Relaxed structures from a DFT study of Si on Al's site next to Y on Al's site in AlN (P63mc)

They can include metastable forms, forms that only their symmetry keeps from distorting, and reference structures, such as a clean host or a free molecule. Many lattices were held, and may come from another functional. Learned potentials proposed many of the starting structures, and made any amorphous part.

A supercell with the defect (34 Al, 36 N, 1 Si and 1 Y atoms, charge +1), relaxed in r2SCAN:
72
Lattice="-7.7678 -2.6908 -4.9789 7.7678 2.6908 -4.9789 4.6607 -8.0725 4.9789" pbc="T T T"
N -1.55 -0.892 -8.061
N 1.518 -0.89 -8.075
Al -0.008 -1.805 -7.461
N 1.332 -4.606 -5.658
N 3.102 -1.506 -5.664
N -1.612 -4.496 -5.58
N -3.111 -1.792 -5.579
N 0.001 -1.805 -5.56
N 4.698 0.972 -5.572
Y 3.12 -3.571 -5.064
Al 1.517 -6.306 -4.978
Si 4.732 -6.32 -4.984
Al -3.115 -3.575 -4.974
Al -0.074 -3.611 -4.981
Al -1.553 -0.894 -4.989
Al 1.524 -0.828 -4.988
Al 4.675 -0.815 -4.986
Al 6.247 1.807 -4.97
N 4.674 -6.272 -3.196
N -1.526 -6.278 -3.09
N 1.567 -6.275 -3.086
N 7.768 -6.291 -3.091
N -3.082 -3.564 -3.094
N 0.002 -3.601 -3.073
N 6.22 -3.602 -3.079
N -1.545 -0.886 -3.085
N 1.557 -0.9 -3.077
N 4.647 -0.895 -3.084
N 7.734 -0.891 -3.1
N -4.647 -6.282 -2.98
N 3.108 -3.589 -2.867
Al -3.042 -7.226 -2.549
Al 0.017 -7.184 -2.494
Al 3.107 -7.18 -2.51
Al 6.228 -7.185 -2.501
Al -1.56 -4.491 -2.494
Al 7.777 -4.503 -2.485
Al -4.659 -4.409 -2.536
Al -3.094 -1.78 -2.491
Al -0.001 -1.803 -2.505
Al 6.195 -1.797 -2.495
Al 9.26 -1.828 -2.538
Al 4.662 0.897 -2.495
Al 1.538 -4.495 -2.423
Al 4.679 -4.479 -2.435
Al 3.104 -1.775 -2.426
N -2.861 -7.415 -0.652
N -1.606 -9.88 -0.561
N 0.06 -7.193 -0.6
N 3.133 -7.174 -0.622
N 6.185 -7.129 -0.619
N -1.588 -4.52 -0.589
N 7.767 -4.522 -0.593
N 10.994 -4.413 -0.558
N -0.011 -1.808 -0.606
N 1.539 -4.497 -0.525
N 4.666 -4.492 -0.548
N 3.09 -1.776 -0.531
Al 0.016 -8.971 0
Al -1.464 -6.314 0.005
Al 1.586 -6.3 0.003
Al 4.657 -6.278 -0.001
Al 7.759 -6.29 -0.002
Al -0.03 -3.598 -0.002
Al 3.105 -3.586 0.022
Al 6.229 -3.588 -0.005
Al 1.523 -0.931 0.013
N 1.569 -6.317 1.894
N 4.671 -6.31 1.872
N 7.76 -6.29 1.905
Al 3.131 -7.175 2.474
Al 6.212 -7.187 2.476

A supercell with the defect (34 Al, 36 N, 1 Si and 1 Y atoms, charge +1), relaxed in HSE06:
72
Lattice="-7.7678 -2.6908 -4.9789 7.7678 2.6908 -4.9789 4.6607 -8.0725 4.9789" pbc="T T T"
N -1.55 -0.892 -8.061
N 1.518 -0.891 -8.075
Al -0.008 -1.805 -7.461
N 1.336 -4.604 -5.656
N 3.103 -1.511 -5.661
N -1.612 -4.496 -5.58
N -3.112 -1.792 -5.578
N 0.001 -1.805 -5.559
N 4.698 0.972 -5.572
Y 3.12 -3.572 -5.067
Al 1.517 -6.305 -4.978
Si 4.732 -6.32 -4.984
Al -3.116 -3.575 -4.974
Al -0.074 -3.611 -4.981
Al -1.553 -0.894 -4.989
Al 1.525 -0.828 -4.989
Al 4.675 -0.815 -4.986
Al 6.248 1.807 -4.97
N 4.674 -6.272 -3.199
N -1.526 -6.279 -3.09
N 1.567 -6.275 -3.085
N 7.768 -6.29 -3.091
N -3.082 -3.564 -3.094
N 0.002 -3.601 -3.073
N 6.221 -3.603 -3.078
N -1.545 -0.885 -3.084
N 1.557 -0.899 -3.076
N 4.647 -0.895 -3.084
N 7.734 -0.891 -3.1
N -4.647 -6.282 -2.977
N 3.108 -3.589 -2.876
Al -3.041 -7.226 -2.549
Al 0.017 -7.184 -2.494
Al 3.107 -7.18 -2.512
Al 6.228 -7.185 -2.502
Al -1.56 -4.491 -2.493
Al 7.778 -4.503 -2.485
Al -4.659 -4.408 -2.536
Al -3.094 -1.78 -2.491
Al -0.001 -1.803 -2.506
Al 6.196 -1.797 -2.495
Al 9.26 -1.828 -2.537
Al 4.662 0.897 -2.495
Al 1.539 -4.494 -2.424
Al 4.678 -4.478 -2.437
Al 3.105 -1.776 -2.428
N -1.608 -9.879 -0.56
N -2.866 -7.415 -0.648
N 0.06 -7.193 -0.6
N 3.133 -7.174 -0.623
N 6.185 -7.129 -0.619
N -1.589 -4.52 -0.588
N 7.767 -4.522 -0.592
N 10.996 -4.412 -0.556
N -0.011 -1.808 -0.606
N 1.54 -4.496 -0.525
N 4.665 -4.491 -0.549
N 3.089 -1.777 -0.531
Al 0.016 -8.971 0
Al -1.464 -6.315 0.005
Al 1.587 -6.3 0.003
Al 4.657 -6.277 -0.002
Al 7.759 -6.29 -0.002
Al -0.03 -3.598 -0.002
Al 3.105 -3.585 0.023
Al 6.229 -3.588 -0.005
Al 1.523 -0.931 0.012
N 1.57 -6.317 1.894
N 4.671 -6.31 1.872
N 7.76 -6.29 1.905
Al 3.131 -7.175 2.475
Al 6.212 -7.186 2.477

A supercell with the defect (34 Al, 36 N, 1 Si and 1 Y atoms, charge +1), relaxed in PBEsol:
72
Lattice="-7.7678 -2.6908 -4.9789 7.7678 2.6908 -4.9789 4.6607 -8.0725 4.9789" pbc="T T T"
N -1.55 -0.892 -8.06
N 1.516 -0.891 -8.074
Al -0.009 -1.805 -7.459
N 1.341 -4.601 -5.656
N 3.101 -1.514 -5.662
N -1.61 -4.495 -5.581
N -3.112 -1.792 -5.579
N -0.001 -1.805 -5.557
N 4.697 0.972 -5.571
Y 3.122 -3.571 -5.065
Al 1.522 -6.306 -4.978
Si 4.73 -6.319 -4.983
Al -3.115 -3.575 -4.975
Al -0.072 -3.609 -4.98
Al -1.555 -0.894 -4.988
Al 1.522 -0.831 -4.987
Al 4.676 -0.817 -4.986
Al 6.247 1.808 -4.97
N 4.674 -6.272 -3.195
N -1.525 -6.277 -3.09
N 1.568 -6.275 -3.085
N 7.767 -6.291 -3.091
N -3.082 -3.564 -3.094
N 0.002 -3.601 -3.072
N 6.221 -3.602 -3.077
N -1.547 -0.886 -3.083
N 1.556 -0.9 -3.076
N 4.648 -0.895 -3.084
N 7.734 -0.891 -3.101
N -4.646 -6.281 -2.981
N 3.108 -3.59 -2.879
Al -3.043 -7.223 -2.55
Al 0.017 -7.184 -2.495
Al 3.109 -7.18 -2.51
Al 6.228 -7.185 -2.501
Al -1.56 -4.491 -2.494
Al 7.778 -4.503 -2.485
Al -4.66 -4.412 -2.539
Al -3.096 -1.781 -2.491
Al -0.002 -1.803 -2.507
Al 6.197 -1.797 -2.495
Al 9.263 -1.826 -2.541
Al 4.662 0.897 -2.496
Al 1.539 -4.495 -2.426
Al 4.679 -4.481 -2.438
Al 3.105 -1.775 -2.43
N -2.867 -7.41 -0.65
N -1.606 -9.88 -0.561
N 0.059 -7.193 -0.6
N 3.133 -7.174 -0.622
N 6.185 -7.13 -0.618
N -1.589 -4.52 -0.588
N 7.769 -4.522 -0.592
N 10.993 -4.414 -0.556
N -0.013 -1.808 -0.608
N 1.54 -4.496 -0.525
N 4.665 -4.49 -0.548
N 3.09 -1.778 -0.532
Al 0.014 -8.972 -0.001
Al -1.466 -6.312 0.005
Al 1.587 -6.3 0.003
Al 4.656 -6.277 0.001
Al 7.759 -6.292 -0.001
Al -0.031 -3.597 -0.004
Al 3.106 -3.585 0.022
Al 6.232 -3.587 -0.006
Al 1.522 -0.932 0.011
N 1.57 -6.316 1.895
N 4.67 -6.31 1.875
N 7.759 -6.29 1.906
Al 3.13 -7.176 2.477
Al 6.212 -7.186 2.478

A supercell with the defect (34 Al, 36 N, 1 Si and 1 Y atoms, charge +1), relaxed in RPBE:
72
Lattice="-7.7678 -2.6908 -4.9789 7.7678 2.6908 -4.9789 4.6607 -8.0725 4.9789" pbc="T T T"
N -1.55 -0.892 -8.06
N 1.515 -0.891 -8.074
Al -0.01 -1.806 -7.459
N 1.338 -4.603 -5.658
N 3.102 -1.51 -5.663
N -1.612 -4.496 -5.581
N -3.112 -1.792 -5.579
N 0 -1.806 -5.557
N 4.698 0.974 -5.571
Y 3.121 -3.57 -5.061
Al 1.521 -6.307 -4.979
Si 4.731 -6.319 -4.983
Al -3.115 -3.574 -4.975
Al -0.074 -3.61 -4.98
Al -1.554 -0.894 -4.989
Al 1.522 -0.829 -4.987
Al 4.676 -0.815 -4.986
Al 6.248 1.808 -4.97
N 4.674 -6.27 -3.194
N -1.524 -6.277 -3.09
N 1.568 -6.274 -3.085
N 7.767 -6.291 -3.091
N -3.081 -3.564 -3.093
N 0.003 -3.602 -3.072
N 6.221 -3.602 -3.077
N -1.546 -0.886 -3.084
N 1.557 -0.901 -3.076
N 4.647 -0.896 -3.085
N 7.733 -0.89 -3.101
N -4.647 -6.281 -2.982
N 3.108 -3.59 -2.87
Al -3.043 -7.223 -2.553
Al 0.018 -7.184 -2.496
Al 3.109 -7.179 -2.511
Al 6.227 -7.185 -2.501
Al -1.56 -4.491 -2.494
Al 7.778 -4.504 -2.485
Al -4.66 -4.411 -2.541
Al -3.095 -1.78 -2.491
Al -0.002 -1.804 -2.508
Al 6.196 -1.797 -2.496
Al 9.263 -1.826 -2.542
Al 4.662 0.897 -2.496
Al 1.538 -4.496 -2.423
Al 4.68 -4.481 -2.435
Al 3.105 -1.774 -2.427
N -2.864 -7.41 -0.652
N -1.605 -9.882 -0.561
N 0.061 -7.193 -0.6
N 3.134 -7.174 -0.623
N 6.185 -7.129 -0.618
N -1.59 -4.52 -0.588
N 7.768 -4.523 -0.592
N 10.992 -4.413 -0.556
N -0.013 -1.809 -0.609
N 1.539 -4.496 -0.522
N 4.666 -4.49 -0.546
N 3.09 -1.776 -0.53
Al 0.014 -8.972 -0.002
Al -1.464 -6.312 0.005
Al 1.588 -6.3 0.003
Al 4.656 -6.278 0
Al 7.759 -6.292 -0.001
Al -0.032 -3.597 -0.004
Al 3.105 -3.585 0.022
Al 6.232 -3.587 -0.006
Al 1.521 -0.933 0.011
N 1.57 -6.317 1.895
N 4.67 -6.311 1.874
N 7.759 -6.29 1.906
Al 3.13 -7.176 2.477
Al 6.212 -7.187 2.477
